Relaxed structures from a DFT study of MoCp2Cl2 adsorbed on Mo(110) precovered with 11.4 H per nm²

They can include metastable forms and reference structures, such as a clean host or a free molecule. Learned potentials proposed many of the starting structures, and made any amorphous part.

A slab (C10Cl2H30Mo101), relaxed in rev-vdW-DF2 with the first 50 atoms held:
143
Lattice="13.6343 0 0 -4.5448 12.8545 0 0 0 27.5" pbc="T T F"
Mo 0 0 6
Mo 2.727 0 6
Mo 5.454 0 6
Mo 8.181 0 6
Mo 10.907 0 6
Mo -0.909 2.571 6
Mo 1.818 2.571 6
Mo 4.545 2.571 6
Mo 7.272 2.571 6
Mo 9.998 2.571 6
Mo -1.818 5.142 6
Mo 0.909 5.142 6
Mo 3.636 5.142 6
Mo 6.363 5.142 6
Mo 9.089 5.142 6
Mo -2.727 7.713 6
Mo 0 7.713 6
Mo 2.727 7.713 6
Mo 5.454 7.713 6
Mo 8.181 7.713 6
Mo -3.636 10.284 6
Mo -0.909 10.284 6
Mo 1.818 10.284 6
Mo 4.545 10.284 6
Mo 7.272 10.284 6
Mo 0.909 1.286 8.226
Mo 3.636 1.286 8.226
Mo 6.363 1.286 8.226
Mo 9.089 1.286 8.226
Mo 11.816 1.286 8.226
Mo 0 3.856 8.226
Mo 2.727 3.856 8.226
Mo 5.454 3.856 8.226
Mo 8.181 3.856 8.226
Mo 10.907 3.856 8.226
Mo -0.909 6.427 8.226
Mo 1.818 6.427 8.226
Mo 4.545 6.427 8.226
Mo 7.272 6.427 8.226
Mo 9.999 6.427 8.226
Mo -1.818 8.998 8.226
Mo 0.909 8.998 8.226
Mo 3.636 8.998 8.226
Mo 6.363 8.998 8.226
Mo 9.089 8.998 8.226
Mo -2.727 11.569 8.226
Mo 0 11.569 8.226
Mo 2.727 11.569 8.226
Mo 5.454 11.569 8.226
Mo 8.181 11.569 8.226
Mo -0.897 2.563 10.445
Mo 1.814 2.561 10.447
Mo 9.999 2.564 10.447
Mo -1.807 5.135 10.447
Mo 3.664 5.127 10.446
Mo 6.378 5.135 10.444
Mo 2.734 7.705 10.449
Mo 5.475 7.712 10.45
Mo -3.628 10.283 10.448
Mo 4.547 10.278 10.449
Mo -4.543 12.848 10.448
Mo 6.369 12.847 10.443
Mo 4.55 2.565 10.452
Mo 7.262 2.57 10.461
Mo 0.924 5.137 10.456
Mo 9.087 5.142 10.457
Mo -2.724 7.705 10.453
Mo 0.011 7.706 10.451
Mo 8.188 7.713 10.455
Mo -0.902 10.277 10.452
Mo 1.824 10.278 10.454
Mo 7.277 10.29 10.456
Mo -1.815 12.852 10.452
Mo 0.916 12.852 10.456
Mo 3.632 12.851 10.457
Mo 3.636 1.226 12.579
Mo 11.868 1.242 12.617
Mo 0.938 1.26 12.619
Mo 9.096 1.273 12.624
Mo 2.785 3.817 12.625
Mo 5.463 3.818 12.631
Mo 10.965 3.836 12.622
Mo 8.244 3.886 12.597
Mo -0.862 6.396 12.64
Mo 1.867 6.393 12.644
Mo 4.616 6.367 12.598
Mo 10.067 6.431 12.614
Mo -1.761 8.992 12.642
Mo 0.96 8.959 12.646
Mo 3.681 8.968 12.636
Mo 9.149 8.977 12.633
Mo 0.02 11.507 12.643
Mo 2.765 11.547 12.641
Mo 5.502 11.546 12.643
Mo 8.204 11.556 12.614
Mo 6.38 1.279 12.658
Mo 0.044 3.81 12.652
Mo 7.276 6.406 12.658
Mo 6.401 8.951 12.655
Mo -2.731 11.55 12.661
H 4.906 0.295 13.682
H 2.192 0.359 13.741
H 7.667 0.373 13.746
H 10.394 0.37 13.716
H 1.355 2.929 13.734
H 9.504 2.909 13.672
H 12.222 2.916 13.738
H 0.414 5.48 13.731
H 3.171 5.482 13.739
H 11.316 5.502 13.73
H 4.948 8.043 13.732
H -0.496 8.058 13.728
H 2.241 8.059 13.741
H 7.696 8.086 13.743
H 10.417 8.086 13.736
H 1.316 10.633 13.733
H 4.048 10.643 13.726
H 6.764 10.626 13.728
H -1.446 10.646 13.757
H 9.459 10.666 13.754
Cl 8.165 5.294 14.742
Cl 5.705 2.918 14.952
H 5.735 6.607 15.423
H 8.076 1.627 15.737
H 9.834 3.604 16.126
H 3.92 4.747 16.071
C 5.656 6.115 16.393
C 8.14 2.238 16.635
C 4.682 5.136 16.741
C 9.079 3.286 16.841
Mo 6.85 4.176 16.878
C 6.518 6.326 17.515
H 7.313 7.063 17.584
C 7.289 2.135 17.782
H 6.53 1.379 17.957
C 8.799 3.895 18.087
C 4.934 4.691 18.061
H 9.341 4.727 18.528
H 4.356 3.953 18.61
C 6.057 5.449 18.553
C 7.71 3.165 18.687
H 6.461 5.403 19.559
H 7.309 3.324 19.683

A slab (C10Cl2H30Mo101, net moment 1 μB), relaxed in rev-vdW-DF2 with the first 50 atoms held:
143
Lattice="13.6343 0 0 -4.5448 12.8545 0 0 0 27.5" pbc="T T F"
Mo 0 0 6
Mo 2.727 0 6
Mo 5.454 0 6
Mo 8.181 0 6
Mo 10.907 0 6
Mo -0.909 2.571 6
Mo 1.818 2.571 6
Mo 4.545 2.571 6
Mo 7.272 2.571 6
Mo 9.998 2.571 6
Mo -1.818 5.142 6
Mo 0.909 5.142 6
Mo 3.636 5.142 6
Mo 6.363 5.142 6
Mo 9.089 5.142 6
Mo -2.727 7.713 6
Mo 0 7.713 6
Mo 2.727 7.713 6
Mo 5.454 7.713 6
Mo 8.181 7.713 6
Mo -3.636 10.284 6
Mo -0.909 10.284 6
Mo 1.818 10.284 6
Mo 4.545 10.284 6
Mo 7.272 10.284 6
Mo 0.909 1.286 8.226
Mo 3.636 1.286 8.226
Mo 6.363 1.286 8.226
Mo 9.089 1.286 8.226
Mo 11.816 1.286 8.226
Mo 0 3.856 8.226
Mo 2.727 3.856 8.226
Mo 5.454 3.856 8.226
Mo 8.181 3.856 8.226
Mo 10.907 3.856 8.226
Mo -0.909 6.427 8.226
Mo 1.818 6.427 8.226
Mo 4.545 6.427 8.226
Mo 7.272 6.427 8.226
Mo 9.999 6.427 8.226
Mo -1.818 8.998 8.226
Mo 0.909 8.998 8.226
Mo 3.636 8.998 8.226
Mo 6.363 8.998 8.226
Mo 9.089 8.998 8.226
Mo -2.727 11.569 8.226
Mo 0 11.569 8.226
Mo 2.727 11.569 8.226
Mo 5.454 11.569 8.226
Mo 8.181 11.569 8.226
Mo 1.814 2.555 10.445
Mo -1.8 5.126 10.441
Mo 6.382 5.127 10.435
Mo 5.481 7.706 10.45
Mo 8.192 7.714 10.445
Mo -3.627 10.277 10.436
Mo -0.897 10.275 10.445
Mo 4.548 10.281 10.449
Mo 7.284 10.287 10.444
Mo 3.643 12.847 10.441
Mo 6.363 12.853 10.449
Mo 2.736 0 10.453
Mo 5.458 0.001 10.457
Mo -0.903 2.558 10.454
Mo 4.53 2.568 10.452
Mo 7.265 2.573 10.451
Mo 9.993 2.574 10.454
Mo 0.934 5.128 10.461
Mo 3.647 5.133 10.452
Mo 9.088 5.151 10.463
Mo -2.723 7.708 10.452
Mo 0.025 7.697 10.464
Mo 2.733 7.71 10.451
Mo 1.825 10.281 10.452
Mo 9.088 12.849 10.451
Mo 4.584 6.437 12.53
Mo 0.929 1.218 12.649
Mo 6.351 1.238 12.589
Mo 3.64 1.259 12.64
Mo 9.106 1.251 12.624
Mo 0.005 3.792 12.601
Mo 10.916 3.844 12.643
Mo 2.772 3.856 12.63
Mo -0.876 6.396 12.623
Mo 10.053 6.412 12.586
Mo -1.762 8.963 12.647
Mo 0.97 8.951 12.643
Mo 3.694 8.983 12.641
Mo 6.425 9.009 12.61
Mo 9.16 8.982 12.637
Mo -2.701 11.491 12.626
Mo 0.035 11.538 12.646
Mo 2.761 11.543 12.64
Mo 5.489 11.543 12.636
Mo 8.225 11.551 12.642
Mo 11.862 1.265 12.654
Mo 5.5 3.815 12.657
Mo 8.183 3.835 12.679
Mo 1.867 6.372 12.715
Mo 7.316 6.379 12.764
H 2.201 0.216 13.686
H 4.919 0.375 13.749
H 7.643 0.385 13.719
H 10.395 0.355 13.715
H 2.303 2.289 13.663
H 9.499 2.9 13.715
H 12.212 2.951 13.742
H 0.295 5.443 13.711
H 11.284 5.507 13.727
H -0.475 8.041 13.73
H 5.015 8.137 13.69
H 7.748 8.111 13.668
H 10.423 8.076 13.73
H -1.411 10.628 13.734
H 1.308 10.629 13.732
H 6.764 10.643 13.734
H 4.031 10.658 13.745
H 13.101 0.375 13.779
H 2.244 8.066 13.755
H 9.478 10.645 13.756
H 4.661 3.52 14.425
C 5.581 5.632 14.578
C 6.914 3.695 14.724
C 7.779 4.891 14.82
H 4.73 6.306 14.816
C 5.506 4.166 14.902
C 6.946 6.08 14.9
Cl 2.485 4.94 14.985
H 7.231 2.754 15.177
H 8.756 4.855 15.302
H 7.15 6.921 15.563
H 5.366 1.764 16.287
H 2.732 2.131 16.483
Mo 4.377 4.688 16.65
C 4.877 2.402 17.02
C 3.482 2.588 17.127
Cl 4.228 6.902 17.373
C 5.531 3.241 17.977
H 6.603 3.301 18.15
C 3.226 3.532 18.177
H 2.248 3.856 18.52
C 4.503 3.921 18.717
H 4.663 4.625 19.53

A slab (C10Cl2H30Mo101), relaxed in rev-vdW-DF2 with the first 50 atoms held:
143
Lattice="13.6343 0 0 -4.5448 12.8545 0 0 0 27.5" pbc="T T F"
Mo 0 0 6
Mo 2.727 0 6
Mo 5.454 0 6
Mo 8.181 0 6
Mo 10.907 0 6
Mo -0.909 2.571 6
Mo 1.818 2.571 6
Mo 4.545 2.571 6
Mo 7.272 2.571 6
Mo 9.998 2.571 6
Mo -1.818 5.142 6
Mo 0.909 5.142 6
Mo 3.636 5.142 6
Mo 6.363 5.142 6
Mo 9.089 5.142 6
Mo -2.727 7.713 6
Mo 0 7.713 6
Mo 2.727 7.713 6
Mo 5.454 7.713 6
Mo 8.181 7.713 6
Mo -3.636 10.284 6
Mo -0.909 10.284 6
Mo 1.818 10.284 6
Mo 4.545 10.284 6
Mo 7.272 10.284 6
Mo 0.909 1.286 8.226
Mo 3.636 1.286 8.226
Mo 6.363 1.286 8.226
Mo 9.089 1.286 8.226
Mo 11.816 1.286 8.226
Mo 0 3.856 8.226
Mo 2.727 3.856 8.226
Mo 5.454 3.856 8.226
Mo 8.181 3.856 8.226
Mo 10.907 3.856 8.226
Mo -0.909 6.427 8.226
Mo 1.818 6.427 8.226
Mo 4.545 6.427 8.226
Mo 7.272 6.427 8.226
Mo 9.999 6.427 8.226
Mo -1.818 8.998 8.226
Mo 0.909 8.998 8.226
Mo 3.636 8.998 8.226
Mo 6.363 8.998 8.226
Mo 9.089 8.998 8.226
Mo -2.727 11.569 8.226
Mo 0 11.569 8.226
Mo 2.727 11.569 8.226
Mo 5.454 11.569 8.226
Mo 8.181 11.569 8.226
Mo -0.9 2.562 10.447
Mo 1.819 2.56 10.445
Mo 9.995 2.568 10.442
Mo -1.812 5.134 10.446
Mo 3.664 5.128 10.444
Mo 0.013 7.701 10.448
Mo 2.737 7.703 10.447
Mo 5.475 7.713 10.448
Mo -0.896 10.274 10.45
Mo 4.544 10.283 10.45
Mo 6.37 12.85 10.446
Mo 8.177 0.001 10.457
Mo 4.552 2.566 10.451
Mo 7.261 2.572 10.46
Mo 0.918 5.139 10.455
Mo 6.373 5.137 10.45
Mo 9.086 5.142 10.455
Mo -2.722 7.703 10.456
Mo 8.188 7.712 10.453
Mo -3.627 10.282 10.45
Mo 1.828 10.278 10.451
Mo 7.279 10.285 10.455
Mo -4.543 12.848 10.451
Mo -1.813 12.852 10.455
Mo 0.919 12.852 10.458
Mo 3.637 1.223 12.583
Mo 0.956 1.257 12.65
Mo 9.095 1.273 12.621
Mo 11.853 1.254 12.629
Mo 0.037 3.815 12.65
Mo 2.778 3.804 12.617
Mo 5.449 3.828 12.626
Mo 10.965 3.837 12.618
Mo 8.244 3.89 12.595
Mo 1.859 6.403 12.616
Mo 4.578 6.401 12.617
Mo 7.268 6.407 12.65
Mo 10.064 6.429 12.614
Mo 0.977 8.943 12.628
Mo -1.755 8.982 12.645
Mo 3.668 8.972 12.608
Mo 6.411 8.962 12.645
Mo 9.151 8.976 12.635
Mo -2.695 11.524 12.649
Mo 0.031 11.504 12.645
Mo 8.218 11.543 12.645
Mo 5.496 11.553 12.643
Mo 6.383 1.285 12.659
Mo -0.852 6.396 12.651
Mo 2.771 11.537 12.651
H 2.216 0.349 13.746
H 4.925 0.291 13.677
H 7.667 0.373 13.743
H 10.375 0.379 13.722
H 13.132 0.361 13.728
H 1.337 2.928 13.746
H 9.497 2.913 13.668
H 12.206 2.934 13.745
H 0.419 5.48 13.735
H 3.162 5.488 13.727
H 11.318 5.503 13.727
H -0.475 8.057 13.738
H 4.934 8.054 13.724
H 7.692 8.094 13.74
H 10.423 8.075 13.736
H 1.326 10.611 13.738
H 4.053 10.639 13.73
H 6.763 10.641 13.735
H -1.428 10.634 13.764
H 9.482 10.646 13.755
Cl 8.169 5.31 14.732
Cl 5.731 2.907 14.939
H 5.672 6.513 15.393
H 8.041 1.551 15.777
H 9.815 3.531 16.028
H 3.906 4.644 16.152
C 5.63 6.05 16.379
C 8.139 2.192 16.651
C 9.085 3.246 16.781
C 4.681 5.067 16.787
Mo 6.87 4.157 16.875
C 6.518 6.315 17.47
H 7.301 7.068 17.494
C 7.328 2.138 17.826
C 8.854 3.904 18.015
H 6.572 1.393 18.055
C 4.981 4.67 18.11
H 9.421 4.744 18.407
C 6.105 5.461 18.545
C 7.784 3.199 18.679
H 4.438 3.935 18.699
H 6.541 5.45 19.539
H 7.423 3.393 19.684

A slab (C10Cl2H30Mo101, net moment 1 μB), relaxed in rev-vdW-DF2 with the first 50 atoms held:
143
Lattice="13.6343 0 0 -4.5448 12.8545 0 0 0 27.5" pbc="T T F"
Mo 0 0 6
Mo 2.727 0 6
Mo 5.454 0 6
Mo 8.181 0 6
Mo 10.907 0 6
Mo -0.909 2.571 6
Mo 1.818 2.571 6
Mo 4.545 2.571 6
Mo 7.272 2.571 6
Mo 9.998 2.571 6
Mo -1.818 5.142 6
Mo 0.909 5.142 6
Mo 3.636 5.142 6
Mo 6.363 5.142 6
Mo 9.089 5.142 6
Mo -2.727 7.713 6
Mo 0 7.713 6
Mo 2.727 7.713 6
Mo 5.454 7.713 6
Mo 8.181 7.713 6
Mo -3.636 10.284 6
Mo -0.909 10.284 6
Mo 1.818 10.284 6
Mo 4.545 10.284 6
Mo 7.272 10.284 6
Mo 0.909 1.286 8.226
Mo 3.636 1.286 8.226
Mo 6.363 1.286 8.226
Mo 9.089 1.286 8.226
Mo 11.816 1.286 8.226
Mo 0 3.856 8.226
Mo 2.727 3.856 8.226
Mo 5.454 3.856 8.226
Mo 8.181 3.856 8.226
Mo 10.907 3.856 8.226
Mo -0.909 6.427 8.226
Mo 1.818 6.427 8.226
Mo 4.545 6.427 8.226
Mo 7.272 6.427 8.226
Mo 9.999 6.427 8.226
Mo -1.818 8.998 8.226
Mo 0.909 8.998 8.226
Mo 3.636 8.998 8.226
Mo 6.363 8.998 8.226
Mo 9.089 8.998 8.226
Mo -2.727 11.569 8.226
Mo 0 11.569 8.226
Mo 2.727 11.569 8.226
Mo 5.454 11.569 8.226
Mo 8.181 11.569 8.226
Mo 10.907 0.001 10.447
Mo 1.811 2.553 10.439
Mo 4.527 2.567 10.449
Mo -1.809 5.121 10.447
Mo 0.932 5.128 10.446
Mo 3.643 5.137 10.447
Mo 6.38 5.126 10.443
Mo -2.711 7.712 10.448
Mo 0.037 7.703 10.448
Mo 2.727 7.717 10.445
Mo 5.482 7.708 10.448
Mo -3.629 10.273 10.44
Mo -0.895 10.276 10.446
Mo 4.55 10.283 10.446
Mo 7.286 10.285 10.446
Mo 3.639 12.846 10.436
Mo 5.457 0.004 10.455
Mo -0.904 2.563 10.46
Mo 7.259 2.575 10.457
Mo 9.984 2.58 10.472
Mo 9.078 5.154 10.474
Mo 8.199 7.709 10.458
Mo 1.827 10.289 10.453
Mo 9.085 12.848 10.452
Mo -1.812 12.852 10.451
Mo 4.577 6.452 12.518
Mo 0.919 1.205 12.646
Mo 6.34 1.245 12.592
Mo 9.098 1.248 12.625
Mo 3.626 1.252 12.64
Mo -0.011 3.811 12.574
Mo 5.462 3.807 12.649
Mo 2.728 3.858 12.604
Mo -0.819 6.395 12.596
Mo 10.089 6.448 12.619
Mo 0.972 8.94 12.643
Mo -1.768 8.958 12.644
Mo 3.705 9.003 12.644
Mo 6.424 8.994 12.616
Mo -2.7 11.485 12.626
Mo 0.037 11.547 12.644
Mo 2.759 11.546 12.64
Mo 5.489 11.534 12.628
Mo 8.221 11.547 12.64
Mo 11.852 1.273 12.669
Mo 8.158 3.808 12.736
Mo 10.936 3.836 12.664
Mo 1.852 6.378 12.704
Mo 9.155 8.97 12.652
Mo 7.275 6.384 12.778
H 9.551 4.871 13.535
H 2.183 0.215 13.694
H 10.391 0.346 13.709
H 7.632 0.383 13.717
H 2.289 2.287 13.654
H 11.441 5.621 13.703
H -0.466 8.041 13.733
H 2.261 8.07 13.745
H 7.723 8.103 13.699
H 5.012 8.163 13.709
H -1.395 10.619 13.721
H 1.308 10.622 13.723
H 6.77 10.629 13.724
H 4.905 0.373 13.752
H 13.092 0.376 13.786
H 9.399 2.781 13.759
H 12.216 2.948 13.769
H 10.405 8.1 13.777
H 9.476 10.647 13.756
H 4.021 10.678 13.763
H 4.509 3.557 14.378
C 5.522 5.627 14.573
C 6.741 3.629 14.809
H 4.697 6.341 14.798
C 5.356 4.168 14.896
Cl 2.282 5.019 14.898
C 6.903 6.001 14.937
C 7.645 4.756 14.961
H 6.997 2.646 15.207
H 8.61 4.668 15.459
H 7.129 6.845 15.589
H 5.054 1.796 16.319
H 2.437 2.273 16.463
Mo 4.186 4.769 16.605
C 4.581 2.471 17.029
C 3.194 2.717 17.108
Cl 4.043 7.007 17.259
C 5.255 3.31 17.973
C 2.959 3.697 18.13
H 6.325 3.328 18.164
H 1.989 4.067 18.45
C 4.244 4.05 18.681
H 4.418 4.762 19.483

A slab (C10Cl2H30Mo101), relaxed in rev-vdW-DF2 with the first 50 atoms held:
143
Lattice="13.6343 0 0 -4.5448 12.8545 0 0 0 27.5" pbc="T T F"
Mo 0 0 6
Mo 2.727 0 6
Mo 5.454 0 6
Mo 8.181 0 6
Mo 10.907 0 6
Mo -0.909 2.571 6
Mo 1.818 2.571 6
Mo 4.545 2.571 6
Mo 7.272 2.571 6
Mo 9.998 2.571 6
Mo -1.818 5.142 6
Mo 0.909 5.142 6
Mo 3.636 5.142 6
Mo 6.363 5.142 6
Mo 9.089 5.142 6
Mo -2.727 7.713 6
Mo 0 7.713 6
Mo 2.727 7.713 6
Mo 5.454 7.713 6
Mo 8.181 7.713 6
Mo -3.636 10.284 6
Mo -0.909 10.284 6
Mo 1.818 10.284 6
Mo 4.545 10.284 6
Mo 7.272 10.284 6
Mo 0.909 1.286 8.226
Mo 3.636 1.286 8.226
Mo 6.363 1.286 8.226
Mo 9.089 1.286 8.226
Mo 11.816 1.286 8.226
Mo 0 3.856 8.226
Mo 2.727 3.856 8.226
Mo 5.454 3.856 8.226
Mo 8.181 3.856 8.226
Mo 10.907 3.856 8.226
Mo -0.909 6.427 8.226
Mo 1.818 6.427 8.226
Mo 4.545 6.427 8.226
Mo 7.272 6.427 8.226
Mo 9.999 6.427 8.226
Mo -1.818 8.998 8.226
Mo 0.909 8.998 8.226
Mo 3.636 8.998 8.226
Mo 6.363 8.998 8.226
Mo 9.089 8.998 8.226
Mo -2.727 11.569 8.226
Mo 0 11.569 8.226
Mo 2.727 11.569 8.226
Mo 5.454 11.569 8.226
Mo 8.181 11.569 8.226
Mo 1.829 2.566 10.443
Mo -1.807 5.131 10.437
Mo 0.919 5.134 10.447
Mo 3.641 5.137 10.449
Mo 6.368 5.134 10.438
Mo 9.104 5.136 10.447
Mo 0.007 7.707 10.449
Mo 5.473 7.704 10.446
Mo 1.826 10.274 10.445
Mo 4.556 10.273 10.444
Mo -4.538 12.846 10.443
Mo -1.81 12.848 10.447
Mo 0.919 12.843 10.449
Mo 8.196 0.005 10.467
Mo 10.897 0.005 10.466
Mo -0.902 2.571 10.455
Mo 4.539 2.573 10.457
Mo 7.288 2.568 10.465
Mo 9.995 2.557 10.476
Mo -2.725 7.712 10.453
Mo 2.726 7.71 10.454
Mo 8.186 7.711 10.455
Mo -3.627 10.286 10.451
Mo -0.896 10.277 10.453
Mo 7.28 10.277 10.451
Mo 0.971 1.248 12.618
Mo 6.379 1.242 12.612
Mo 3.649 1.263 12.617
Mo 11.869 1.268 12.633
Mo 0.031 3.839 12.607
Mo 5.478 3.848 12.621
Mo 8.189 3.884 12.594
Mo 10.947 3.868 12.647
Mo -0.846 6.378 12.619
Mo 1.847 6.393 12.617
Mo 4.608 6.387 12.613
Mo 7.324 6.404 12.594
Mo 10.037 6.415 12.611
Mo -1.765 8.97 12.638
Mo 3.671 8.969 12.617
Mo -2.693 11.544 12.609
Mo 2.766 11.476 12.604
Mo 5.482 11.534 12.598
Mo 8.244 11.541 12.633
Mo 2.756 3.832 12.665
Mo 0.97 8.973 12.662
Mo 6.379 8.979 12.664
Mo 9.124 8.955 12.664
Mo 0.014 11.555 12.651
Mo 9.126 1.25 12.788
H 7.6 0.226 13.646
H 10.505 0.28 13.681
H 4.919 0.366 13.737
H 13.151 0.366 13.724
H 1.313 2.929 13.73
H 4.05 2.923 13.724
H 6.776 2.932 13.679
H 12.218 2.938 13.727
H 9.539 3.065 13.656
H 3.129 5.481 13.732
H 11.296 5.515 13.745
H -0.474 8.057 13.724
H 2.247 8.056 13.731
H 4.952 8.078 13.746
H 7.675 8.06 13.745
H 10.426 8.071 13.735
H 6.749 10.633 13.718
H 9.488 10.632 13.743
H -1.421 10.651 13.736
H 1.306 10.647 13.75
H 4.201 10.813 15.286
Cl 8.785 1.61 15.539
H 11.606 1.531 15.664
H 7.244 11.707 15.738
H 2.211 12.535 15.935
C 3.933 11.144 16.29
C 11.556 0.916 16.56
C 2.842 11.999 16.638
C 7.072 12.36 16.591
Mo 9.462 0.052 17.368
C 4.511 10.698 17.524
H 5.285 9.944 17.605
C 11.292 1.392 17.868
C 6.9 11.961 17.961
C 2.771 12.103 18.044
H 11.117 2.428 18.136
H 6.992 10.95 18.341
C 3.818 11.331 18.619
H 2.089 12.745 18.59
Cl 8.468 1.887 18.669
C 11.223 0.27 18.763
H 3.999 11.189 19.681
H 11.099 0.315 19.84

A slab (C10Cl2H30Mo101), relaxed in rev-vdW-DF2 with the first 50 atoms held:
143
Lattice="13.6343 0 0 -4.5448 12.8545 0 0 0 27.5" pbc="T T F"
Mo 0 0 6
Mo 2.727 0 6
Mo 5.454 0 6
Mo 8.181 0 6
Mo 10.907 0 6
Mo -0.909 2.571 6
Mo 1.818 2.571 6
Mo 4.545 2.571 6
Mo 7.272 2.571 6
Mo 9.998 2.571 6
Mo -1.818 5.142 6
Mo 0.909 5.142 6
Mo 3.636 5.142 6
Mo 6.363 5.142 6
Mo 9.089 5.142 6
Mo -2.727 7.713 6
Mo 0 7.713 6
Mo 2.727 7.713 6
Mo 5.454 7.713 6
Mo 8.181 7.713 6
Mo -3.636 10.284 6
Mo -0.909 10.284 6
Mo 1.818 10.284 6
Mo 4.545 10.284 6
Mo 7.272 10.284 6
Mo 0.909 1.286 8.226
Mo 3.636 1.286 8.226
Mo 6.363 1.286 8.226
Mo 9.089 1.286 8.226
Mo 11.816 1.286 8.226
Mo 0 3.856 8.226
Mo 2.727 3.856 8.226
Mo 5.454 3.856 8.226
Mo 8.181 3.856 8.226
Mo 10.907 3.856 8.226
Mo -0.909 6.427 8.226
Mo 1.818 6.427 8.226
Mo 4.545 6.427 8.226
Mo 7.272 6.427 8.226
Mo 9.999 6.427 8.226
Mo -1.818 8.998 8.226
Mo 0.909 8.998 8.226
Mo 3.636 8.998 8.226
Mo 6.363 8.998 8.226
Mo 9.089 8.998 8.226
Mo -2.727 11.569 8.226
Mo 0 11.569 8.226
Mo 2.727 11.569 8.226
Mo 5.454 11.569 8.226
Mo 8.181 11.569 8.226
Mo 0.005 0.016 10.449
Mo 2.724 0.014 10.442
Mo 5.452 0.01 10.444
Mo 1.813 2.583 10.441
Mo 4.538 2.577 10.442
Mo 7.261 2.57 10.444
Mo 9.992 2.577 10.442
Mo 12.719 2.577 10.45
Mo 0.897 5.148 10.44
Mo 3.626 5.142 10.448
Mo -0.014 7.722 10.449
Mo 2.723 7.715 10.442
Mo 5.45 7.688 10.428
Mo -0.928 10.296 10.447
Mo 1.807 10.293 10.436
Mo 4.543 10.28 10.446
Mo 10.915 0.004 10.471
Mo 6.357 5.14 10.451
Mo 9.072 5.152 10.463
Mo 11.793 5.158 10.459
Mo 8.18 7.711 10.472
Mo 10.89 7.726 10.462
Mo 7.259 10.304 10.457
Mo 9.968 10.296 10.488
Mo 3.647 12.845 10.456
Mo 3.608 1.336 12.639
Mo 6.322 1.302 12.637
Mo 9.062 1.322 12.613
Mo 11.783 1.334 12.616
Mo 0.892 1.366 12.627
Mo -0.054 3.895 12.641
Mo 2.676 3.891 12.626
Mo 5.397 3.864 12.638
Mo 8.121 3.869 12.613
Mo 10.862 3.886 12.643
Mo -0.954 6.462 12.633
Mo 1.768 6.459 12.641
Mo 4.496 6.465 12.635
Mo -1.842 9.02 12.637
Mo 0.862 9.029 12.63
Mo 3.553 8.989 12.57
Mo 6.343 9.04 12.573
Mo 8.993 9.038 12.632
Mo -2.752 11.603 12.644
Mo -0.027 11.618 12.611
Mo 2.692 11.57 12.623
Mo 7.22 6.47 12.68
Mo 9.934 6.455 12.69
Mo 8.11 11.636 12.712
Mo 5.385 11.577 12.782
H -3.987 12.64 13.623
H -0.37 2.237 13.745
H 2.34 2.226 13.748
H 7.791 2.218 13.714
H 10.51 2.21 13.733
H 6.819 4.75 13.703
H 9.565 4.695 13.73
H -1.337 4.801 13.732
H 1.398 4.798 13.723
H 4.116 4.787 13.711
H -2.218 7.341 13.726
H 5.896 7.348 13.707
H 0.493 7.364 13.734
H 2.337 9.91 13.719
H -0.305 9.988 13.729
H -1.299 12.532 13.704
H 1.419 12.47 13.723
H 4.044 12.572 13.68
H 5.072 2.202 13.757
H 3.237 7.328 13.753
C 7.634 9.925 14.35
C 6.083 10.002 14.543
Cl -2.764 9.968 14.742
Cl 8.717 6.929 14.918
H 5.544 9.18 15.032
C 8.085 11.219 14.971
C 5.75 11.345 14.997
H 9.104 11.584 15.074
C 6.957 12.099 15.106
H 11.558 0.25 15.527
H 4.858 11.559 15.584
Mo 8.729 9.186 16.07
H 7.136 8.718 16.321
H -2.193 8.694 17.336
C 10.412 8.899 17.617
H -3.338 11.16 17.579
C 9.793 10.205 17.711
H 9.576 6.853 17.905
C 9.438 7.931 17.952
C 8.421 10.006 18.103
C 8.213 8.59 18.236
H 7.683 10.777 18.307
H 7.287 8.108 18.532
